Computed values

hydroxylated β-Ga₂O₃(010) (5.8 terminal OH/nm², 5.8 bridging OH/nm²), N atom (in C11H25HfN3; bonded to 2 C and Hf) of reacted HfCp(NMe2)3 (turned into C11H25HfN3 (with H2 from the slab, on O)), θ = 0.73 nm⁻² by PBEsol ΔSCF on r2SCAN+rVV10 geometries (remark: not checked against measurements; other products may be lower) -> N 1s CLS referenced to N bonded to 2 C and Hf in free CpHf(NMe2)3, average of 3 like atoms 0.12 eV
Si(100)-(2×1):F with F–Si–Si–F dimers, N atom (in C2H6N; bonded to 2 C, and to Si of the surface) of reacted Ta(NMe2)5 (split into C8H24FN4Ta (with F from the slab, with no bond to the surface) and C2H6N (on Si)), θ = 0.85 nm⁻² by HSE06 ΔSCF on r2SCAN+rVV10 geometries (remark: not checked against measurements; other products may be lower) -> N 1s core-level shift vs. N bonded to 2 C and Ta in gas-phase Ta(NMe2)5, averaged over 5 such atoms 1.14 eV
partially F-terminated AlN(0001) (three F to every four top Al atoms), N atom (bonded to 3 H, and to Al of the surface; donating 3 H bonds to F) of intact adsorbed NH3, θ = 1.00 nm⁻² by HSE06 ΔSCF on r2SCAN+rVV10 geometries (remark: not checked against measurements; the slab has an unscreened polarization field; a bond of the surface opens) -> nitrogen 1s core-electron binding energy shift (ΔCEBE) from N bonded to 3 H in gaseous NH₃ 1.01 eV
clean β-Si₃N₄(0001) slab, N atom (in C6H18N3Si; bonded to 2 C and Si) of reacted SiH(NMe2)3 (split into C6H18N3Si (on N and Si) and H (on N)), θ = 0.67 nm⁻² by PBEsol ΔSCF on r2SCAN+rVV10 geometries (remark: not checked against measurements; the surface is metastable, as it has a lower form; other products may be lower) -> N 1s core-electron binding energy shift (ΔCEBE) from N attached to 2 C and one Si in gaseous (Me2N)3SiH 0.10 eV
a-InGaZnO₄ (6.9 OH/nm²), N atom (in C6H16HfN2; bonded to 2 C and Hf) of the adsorbed product of the step O-H* + O-Hf(NEtMe)3* → (O)2Hf(NEtMe)2* + HNEtMe (earlier: Hf(NEtMe)4 binds at O-H and loses NEtMe as HNEtMe), θ = 0.86 nm⁻² by r2SCAN ΔSCF on r2SCAN+rVV10 geometries (remark: not checked against measurements; one small patch, and a learned potential made the glass; the surface is metastable, as it has a lower form; the product may have lower forms) -> N 1s CLS (reference: N bound to 2 C and 1 Hf in gas-phase TEMAHf) 0.12 eV, N 1s initial-state shift vs. N bonded to 2 C and Hf in TEMAHf vapor 0.83 eV, screening contribution to the N 1s binding energy shift with respect to N bound to 2 C and Hf in gaseous TEMAH -0.71 eV
hydroxylated monoclinic HfO₂ (1̄11) facet with 2.3 terminal OH and 2.3 μ-OH groups per nm², N atom (bonded to C and W; one of 2 alike) of intact adsorbed W(NtBu)2(NMe2)2, θ = 0.57 nm⁻² by PBEsol ΔSCF on r2SCAN+rVV10 geometries (remark: not checked against measurements; at best metastable, as a reacted form is lower) -> core-level N 1s binding-energy shift (relative to N bonded to C and W in gaseous W(NtBu)2(NMe2)2) 0.19 eV
bare InP(110) surface, N atom (in H3N2; bonded to H and N, and to In of the surface) of the adsorbed product of the step N2H4 → NHNH2* + H* (N2H4 dissociates at a bond to H), θ = 0.68 nm⁻² by r2SCAN ΔSCF on r2SCAN+rVV10 geometries (remark: not checked against measurements; the product may have lower forms) -> N 1s XPS chemical shift referenced to the N atom bonded to N and 2 H in the free N₂H₄ molecule -3.29 eV, initial-state N 1s binding energy shift with respect to N bound to 2 H and another N in gaseous N₂H₄ 0.10 eV, final-state contribution to the N 1s core-level shift relative to N bonded to 2 H and N in gas-phase N₂H₄ -3.39 eV
Ru(0001), with a full layer of H in fcc hollows, N atom (bonded to 2 H and C, and to Ru of the surface; donating an H bond to O) of intact adsorbed (3-aminopropyl)triethoxysilane, coverage 0.63 per nm² by PBEsol ΔSCF on r2SCAN+rVV10 geometries (remark: not checked against measurements; at best metastable, as a reacted form is lower) -> core-level N 1s binding-energy shift (relative to N bonded to 2 H and C in gaseous APTES, after adding the adsorbate-free surface's work function) -0.41 eV
bare GaAs(110) surface, N atom (bonded to 2 C and Si, and to Ga of the surface) of intact adsorbed SiMe2(NMe2)2, θ = 0.74 nm⁻² by HSE06 ΔSCF on r2SCAN+rVV10 geometries (remark: not checked against measurements) -> ΔBE(N 1s) relative to N bonded to 2 C and 1 Si in Me2Si(NMe2)2(g) 0.71 eV
clean (111) surface of rhodium, N atom (bonded to 2 H and C, and to Rh of the surface) of intact adsorbed tBuNH2, θ = 1.01 nm⁻² by r2SCAN ΔSCF on r2SCAN+rVV10 geometries (remark: not checked against measurements) -> core-level N 1s binding-energy shift (relative to N bonded to 2 H and C in gaseous tBuNH2, after adding the adsorbate-free surface's work function) 0.16 eV, initial-state part of the N 1s shift (relative to N bonded to 2 H and C in gaseous tBuNH2, after adding the adsorbate-free surface's work function) 3.21 eV, final-state (screening) part of the N 1s shift (relative to N bonded to 2 H and C in gaseous tBuNH2, after adding the adsorbate-free surface's work function) -3.05 eV
hydroxylated α-Al2O3(0001), with 15.3 bridging OH per nm², N atom (in C12H29N3Ta; bonded to 2 C and Ta; one of 2 alike) of the adsorbed product of the step O-H* + Ta(NtBu)(NEt2)3 → O-Ta(NtBu)(NEt2)2* + HNEt2, coverage 0.73 per nm² by r2SCAN ΔSCF on r2SCAN+rVV10 geometries (remark: not checked against measurements; the product may have lower forms) -> N 1s core-level shift relative to N bonded to 2 C and Ta in gas-phase Ta(NtBu)(NEt2)3 -1.42 eV, initial-state part of the N 1s shift (relative to N bonded to 2 C and Ta in gaseous Ta(NtBu)(NEt2)3) -0.70 eV, final-state (screening) part of the N 1s shift (relative to N bonded to 2 C and Ta in gaseous Ta(NtBu)(NEt2)3) -0.72 eV
Si₀.₅Ge₀.₅(100)-(2×1):H with one H per dimer atom, N atom (in C9H17N2Zr; bonded to 2 C and Zr; one of 2 alike) of the adsorbed product of the step Si-H* + ZrCp(NMe2)3 → Si-Zr(C5H5)(NMe2)2* + HNMe2, θ = 0.82 nm⁻² by r2SCAN ΔSCF on r2SCAN+rVV10 geometries (remark: not checked against measurements; one random arrangement of the alloy; the product may have lower forms) -> shift in N 1s binding energy from N bonded to 2 C and Zr in gas-phase ZrCp(NMe2)3 (mean over 3 atoms) -0.13 eV, initial-state part of the N 1s shift (relative to N bonded to 2 C and Zr in gaseous ZrCp(NMe2)3, a mean over 3 such atoms) 1.22 eV, final-state (screening) part of the N 1s shift (relative to N bonded to 2 C and Zr in gaseous ZrCp(NMe2)3, a mean over 3 such atoms) -1.35 eV
bare Pd(111), N atom (bonded to 2 C and Hf, and to Pd of the surface; one of 3 alike) of intact adsorbed HfCp(NMe2)3, coverage 0.95 per nm² by r2SCAN ΔSCF on r2SCAN+rVV10 geometries (remark: not checked against measurements) -> core-level N 1s binding-energy shift (relative to N bonded to 2 C and Hf in gaseous HfCp(NMe2)3, a mean over 3 such atoms, after adding the adsorbate-free surface's work function) 0.89 eV, initial-state part of the N 1s shift (relative to N bonded to 2 C and Hf in gaseous HfCp(NMe2)3, a mean over 3 such atoms, after adding the adsorbate-free surface's work function) 3.39 eV, final-state (screening) part of the N 1s shift (relative to N bonded to 2 C and Hf in gaseous HfCp(NMe2)3, a mean over 3 such atoms, after adding the adsorbate-free surface's work function) -2.50 eV
In₂O₃(111) (bixbyite, hydroxylated, bridging OH: 3.4 nm⁻²), N atom (in C4H13N2OSn; bonded to 2 C and Sn, and to In of the surface) of the adsorbed product of the step O-Sn(NMe2)3* + H2O → O-Sn(NMe2)2(OH)* + HNMe2 (earlier: Sn(NMe2)4 binds at O-H and loses NMe2 as HNMe2), θ = 0.56 nm⁻² by r2SCAN ΔSCF on r2SCAN+rVV10 geometries (remark: not checked against measurements; the product may have lower forms) -> XPS chemical shift of N 1s relative to nitrogen bonded to 2 C and Sn in gaseous tetrakis(dimethylamino)tin -0.80 eV, initial-state component of the N 1s chemical shift with respect to N with one Sn and 2 C neighbours in tetrakis(dimethylamido)tin(IV) vapour 0.42 eV, final-state (screening) part of the N 1s shift relative to N bonded to 2 C and Sn in gaseous Sn(NMe2)4 -1.22 eV
SiO2 on Si3N4, N atom (bonded to 1 N at 1.49 Å, 2 Si at 1.81 to 1.88 Å and 1 Al at 1.97 Å; bonded to the added Al; 2.7 Å into the amorphous Si3N4 from the interface) at a Si dangling bond (backed by three N) with Al in place of the Si (charge +2; 1.4 Å into the amorphous Si3N4 from the interface) in a stack by HSE06 ΔSCF (remark: atoms' shifts narrowly missed their lab check; one small model of the interface; atoms move off their sites) -> N 1s binding energy shift relative to the average inside the defect-free amorphous Si₃N₄ 3.76 eV
hexagonal BN, C_{B}–Mg_{B} complex, at the measured lattice, charge 0, atom: N with 1 C at 1.30 Å, 1 B at 1.44 Å and 1 Mg at 1.94 Å, 1.3 Å from the defect by HSE06 ΔSCF on r2SCAN geometries (remark: such values missed their lab check) -> N 1s core-level shift (CLS) referenced to the ideal bulk crystal -0.46 eV